{"compound": "NbO2", "system": "sheet, -0.8% uniaxial strain along a shortest lattice vector", "method": "DFT-PBE", "remark": "doubtful: the cells may differ in a second way, such as a distortion that only some of them made, so their differences needn't come from the stated change", "workfunction [eV]": 6.97}
{"compound": "monoclinic CoNiSi2", "space_group": "P21", "system": "-1% [001] uniaxial strain", "method": "DFT-PBE", "a [angstrom]": 4.475, "unit-cell edge length b [angstrom]": 4.479, "c [angstrom]": 4.424, "density ρ [g/cm3]": 6.509, "average nearest-neighbor distance [angstrom]": 2.336, "shortest Si–X distance (X in the first shell) [angstrom]": 2.315}
{"compound": "monoclinic N2ScY", "space_group": "C2/m", "system": "(001) in-plane biaxial strain of +2%", "method": "DFT-PBEsol", "d_max from N to its first coordination shell [angstrom]": 2.440, "(001) out-of-plane strain [%]": -0.964}
{"compound": "CdZnO2", "space_group": "P3m1", "system": "+0.75% biaxial strain in the (0001) plane", "method": "PET-OMat-S (machine-learned potential)", "remark": "without LO-TO splitting", "maximum zone-center phonon frequency (no LO-TO splitting) [cm^-1]": 503}
{"compound": "rhombohedral Ga4Ge", "space_group": "R-3m", "method": "DFT (LDA)", "remark": "doubtful: the gap is so narrow that the bands may be crossed or inverted", "calculated Eg^dir [eV]": 0.420}
{"compound": "half-Heusler TaFeSb", "space_group": "F-43m", "system": "+3% uniaxial strain along [110]", "method": "hybrid DFT (HSE06)", "calculated Eg^dir [eV]": 2.494}
{"compound": "cubic rubidium sulfide", "system": "(001) in-plane biaxial strain of -2%", "method": "DFT-PBEsol", "softest optical mode frequency at q = 0 (negative if unstable) [cm^-1]": 83.37}
{"compound": "tetragonal NbVZn6", "space_group": "P4/mmm", "system": "(001) in-plane biaxial strain of +3%", "method": "SevenNet-0 (machine-learned potential)", "V/N [Å3/atom]": 15.1}
{"compound": "tetragonal ordered Ta0.5Nb0.5C", "space_group": "P4/mmm", "method": "optB88-vdW", "D(E) averaged from about 0.2 eV below to about 0.2 eV above EF [states/eV per atom]": 0.345, "average vF [10⁵ m/s]": 8.394, "modulus of rigidity (Hill average) [GPa]": 200.4, "E_Hill [GPa]": 495.0, "elastic constant C11 [GPa]": 562.0, "elastic constant C12 [GPa]": 226.6}
{"compound": "trigonal C2MgTl2", "space_group": "P-3m1", "method": "PET-OMat-S (machine-learned potential)", "compression modulus [GPa]": 54}
{"compound": "trigonal ordered GaTe0.25Se0.75", "space_group": "P3m1", "system": "+1.5% [11-20] uniaxial strain", "method": "DFT (LDA)", "strain energy [meV atom⁻¹]": 1.446, "uniaxial stress (tension positive) [GPa]": 1.227}
{"compound": "tetragonal Fe2NiO6Sr3", "space_group": "P4/mmm", "method": "SevenNet-l3i5 (machine-learned potential)", "compression modulus [GPa]": 91}
{"compound": "monoclinic Mo5N6Zr", "space_group": "C2/m", "system": "(001) in-plane biaxial strain of -0.8%", "method": "PET-OMAD-S (machine-learned potential)", "V/N [Å3/atom]": 10.0}
{"compound": "rhombohedral SbScSe3", "space_group": "R3m", "system": "under 8 GPa pressure", "method": "DFT (r2SCAN)", "V/N [Å3/atom]": 22.2}
{"compound": "rhombohedral ordered Cd0.5Zn0.5S", "space_group": "R3m", "method": "Stillinger-Weber (force field)", "remark": "without LO-TO splitting", "maximum zone-center phonon frequency (no LO-TO splitting) [cm^-1]": 449}
{"compound": "Cd3SeTe2", "space_group": "Imm2", "method": "DFT (r2SCAN)", "a [angstrom]": 4.544, "unit-cell edge length b [angstrom]": 13.63, "c [angstrom]": 6.400, "density ρ [g/cm3]": 5.627, "average nearest-neighbor distance [angstrom]": 2.722}